Calculated properties

| Crystal | Symmetry | Functional | Result |
|---|---|---|---|
| PtNiSi | P4₂/mmc, no. 131 | r²SCAN+rVV10 | D(E) averaged from about 0.2 eV below to about 0.2 eV above EF 0.342 states/eV per atom; directionally averaged bare plasma frequency 6.104 eV; bare in-plane plasma frequency ωp,ab 5.270 eV; intraband plasma frequency ωp (E ∥ c) 7.498 eV; direction-averaged ρλ 11.07 10⁻¹⁶ Ω m²; product of resistivity and electron mean free path in the ab plane 16.50 10⁻¹⁶ Ω m² |
| Ag2CdGeS3Se | Cm | r²SCAN | formation enthalpy -0.43 eV per atom |